MgNSc3 in #65 by GGA-PBEsol → formation enthalpy -0.87 eV per atom
AuGe3Sr in #107 by GGA-PBEsol → formation enthalpy -0.46 eV per atom
O9PbTa7 in #123 by HSE06 hybrid DFT → formation enthalpy -2.08 eV per atom
TiCrP in P-62m by RPA@r2SCAN → formation enthalpy -0.97 eV per atom
C7Cl5N in #7 by r2SCAN+D3(BJ) → formation enthalpy 0.07 eV per atom
AgMgSc2 in #63 by WC (remark: doubtful: it includes the strain energy of another functional's geometry) → formation enthalpy -0.16 eV per atom
Pd2S3 in #166 by SG4 (remark: doubtful: it includes the strain energy of another functional's geometry) → formation enthalpy -0.20 eV per atom
HgZn3S4 in Amm2, Imm2 order by r2SCAN meta-GGA → formation enthalpy -0.76 eV per atom